Within rev-vdW-DF2, monoclinic Sn2OF2 (space group C2/m, No. 12) is found to have a ΔEf of -2.01 eV per atom.

trigonal Hf2Si4CGe5 (space group P3m1, No. 156) was studied in DFT-PBEsol (remark: doubtful: it includes the strain energy of another functional's geometry), where its ΔEf equals 0.29 eV per atom.

Na3As-type Rb3As (space group P6_3/mmc, No. 194) (biaxially strained by +2% in the (0001) plane) was studied in DFT-r2SCAN, where its strain energy per atom equals 3.187 meV per atom and its mean biaxial stress (tension positive) equals 0.568 GPa.

TiMoS4 (space group P-6m2) (-3% biaxial strain in the (0001) plane) was studied in r2SCAN+D3(BJ), where its lattice parameter a equals 3.146 Å, its cell length c equals 12.28 Å, its ρ equals 4.292 g/cm^3, its average distance from each atom to its closest neighbor equals 2.388 Å, its minimum first-shell coordination distance d_min of Ti equals 2.381 Å and its longest Ti–X distance (X = first-shell neighbor) equals 2.381 Å.

tetragonal MnHfSr2O6 (space group P4/mmm, No. 123) was studied in DFT-PBEsol (remark: not the ground state; doubtful), where its electronic density of states near the Fermi level (within about 0.2 eV) equals 0.213 states/eV per atom and its near-EF spin polarization equals 75.04 %.

Within DFT-PBEsol, rhombohedral ordered Hf0.5Zr0.5O2 (space group R-3m, No. 166) (pressure: 6 GPa) is found to have a theoretical electronic band gap of 3.55 eV.

trigonal ordered GaSe0.25S0.75 (space group P-3m1, No. 164) (P-3m1 atomic arrangement with 0% mixed pairs) was studied in PBE+D3(BJ), where its energy relative to the ordered P3m1 structure equals -0.085 meV per atom.

orthorhombic Ni3FeMn2 (space group Pmmm, No. 47) (-3% uniaxial strain parallel to [100]) was studied in DFT-PBE, where its electronic density of states near the Fermi level (within about 0.2 eV) equals 1.200 states/eV per atom, its near-EF spin polarization equals 27.63 % and its highest spin moment of any atom equals 2.304 μ_B.

Within DFT-PBE, bazirite (ZrBaSi3O9) (biaxially strained by -3% in the (0001) plane) is found to have a strain energy per atom of 14.01 meV per atom and a mean biaxial stress (tension positive) of -5.139 GPa.

AgBaLaTeO6 (space group F-43m) was studied in DFT-PBE, where its min. optical phonon freq. at Γ (imag. as negative) equals -238.5 1/cm.

Within DFT-PBE, rhombohedral PdPt4 (space group R-3m, No. 166) ((0001)-plane biaxial strain: +1.6%, cell clamped out of plane) is found to have an average distance from each atom to its closest neighbor of 2.813 Å, a minimum first-shell coordination distance d_min of Pd of 2.810 Å and a longest Pd–X distance (X = first-shell neighbor) of 2.842 Å.

monoclinic Ni3PdGeSi3 (space group Pm, No. 6) was studied in PET-OMat-S (machine-learned potential), where its incompressibility equals 149 GPa.

Within DFT-PBEsol, a sheet of SnGeSe4 is found to have an ionization energy of 5.73 eV.

t-ZrO2 was studied in DFT-PBEsol, where its min. optical phonon freq. at Γ (imag. as negative) equals 117.4 1/cm, its orientationally averaged electronic relative permittivity εr,∞ equals 5.594, its long-wavelength refractive index n∞ averaged over polarisation directions equals 2.365 and its extraordinary minus ordinary refractive index equals -0.128. In the lab, ZrO2 (P42/nmc) shows an electronic permittivity of 4.9 (tetragonal, average over directions). In the lab, ZrO2 (baddeleyite, P21/c) shows a size of the birefringence of 0.07 (greatest minus least index). In the lab, ZrO2 (tetragonal, P42/nmc) shows a refractive index of 2.05 (film, visible region, approximate).

orthorhombic SnTiCa2O6 (space group Pmm2, No. 25) was studied in MACE-MPA-0 (machine-learned potential), where its incompressibility equals 102 GPa.

Within DFT-PBE, tetragonal Fe4HoC4 (space group P4_2/nmc, No. 137) is found to have a lattice parameter a of 4.849 Å and a cell length c of 6.910 Å.

orthorhombic MoWNbSi6 (space group Fmm2, No. 42) (biaxially strained by +1.2% in the (001) plane) was studied in DFT-r2SCAN, where its lattice parameter a equals 4.623 Å, its lattice parameter b equals 8.021 Å, its cell length c equals 13.65 Å, its ρ equals 7.101 g/cm^3, its average distance from each atom to its closest neighbor equals 2.621 Å and its minimum first-shell coordination distance d_min of Nb equals 2.644 Å.

monoclinic Ge5SSeTe3 (space group Cm, No. 8) was studied in DFT-r2SCAN, where its V/N equals 25.8 A^3/atom.

Within SCAN, a nanosheet of ordered In0.5Ga0.5Te (remark: doubtful) is found to have a conduction band minimum below the vacuum level of 3.96 eV.

tetragonal ordered Sn0.5Ge0.5S2 (space group I-4, No. 82) was studied in PBE0@PBE, where its theoretical electronic band gap equals 3.77 eV.

Within RPBE, NaTi2CAs (space group P4mm) (remark: doubtful) is found to have an electronic density of states near the Fermi level (within about 0.2 eV) of 0.440 states/eV per atom.

Within PET-OMat-S (machine-learned potential), PtCu3Al8 (space group C222) is found to have an incompressibility of 102 GPa.

Within DFT-r2SCAN, tetragonal NiCo2Fe (space group P4/mmm, No. 123) is found to have an electronic density of states near the Fermi level (within about 0.2 eV) of 0.727 states/eV per atom, an average vF of 4.063 10⁵ m/s, a near-EF spin polarization of -61.36 % and a highest spin moment of any atom of 2.974 μ_B.

monoclinic ordered Ta0.5Nb0.5O2 (space group P2_1/c, No. 14) was studied in MACE-MPA-0 (machine-learned potential), where its G_Hill equals 73.91 GPa, its Young's modulus (Voigt–Reuss–Hill average) equals 200.4 GPa, its VRH Poisson's ratio equals 0.356, its longitudinal wave velocity of the polycrystalline aggregate equals 6.547 km s⁻¹, its transverse wave speed cT in a polycrystalline solid equals 3.098 km s⁻¹ and its Debye temperature ΘD from the average sound velocity equals 451.5 K.

cubic AlZnCo (space group F-43m, No. 216) was studied in DFT-PBEsol, where its C44 equals 30.46 GPa, its VRH Poisson's ratio equals 0.371, its longitudinal wave velocity of the polycrystalline aggregate equals 5.345 km s⁻¹, its transverse wave speed cT in a polycrystalline solid equals 2.419 km s⁻¹ and its Debye temperature ΘD from the average sound velocity equals 333.6 K.

tetragonal Pt2FeMn (space group I-4m2, No. 119) was studied in DFT-PBE (remark: not the ground state), where its net magnetization equals 1.83 μB per atom.

Within DFT-PBEsol, tetragonal In2Ba (space group P4/nmm, No. 129) (-4.5% [110] uniaxial strain, lateral dimensions fixed) (remark: without LO-TO splitting) is found to have a highest Γ-point phonon frequency of 140 1/cm.

Within DFT (LDA), orthorhombic Sb2Se3 (space group Pnma, No. 62) is found to have a hole eff. mass (directional harmonic avg.) of 0.397 m₀.

orthorhombic ordered Sn0.5Ge0.5 (space group Imm2, No. 44) (+3.6% uniaxial strain parallel to [010]) was studied in DFT-PBEsol, where its electronic density of states near the Fermi level (within about 0.2 eV) equals 0.106 states/eV per atom, its strain energy per atom equals 7.901 meV per atom and its σ (uniaxial, tension positive) equals 2.470 GPa.

Within DFT (LDA), monoclinic TiSi2O6 (space group C2, No. 5) (biaxially strained by +1.5% in the (001) plane) is found to have a V/N of 13.6 A^3/atom.

Within MACE-MPA-0 (machine-learned potential), tetragonal Au4LaRbO8 (space group I-4, No. 82) is found to have a G_Hill of 33.26 GPa, a Young's modulus (Voigt–Reuss–Hill average) of 88.65 GPa, a C11 of 116.0 GPa, a C12 of 58.05 GPa, a C13 of 67.46 GPa and a C33 of 209.7 GPa.

Within optB88-vdW, sulvanite-type TaCu3Se4 (+1.6% uniaxial strain parallel to [111]) is found to have a V/N of 23.5 A^3/atom.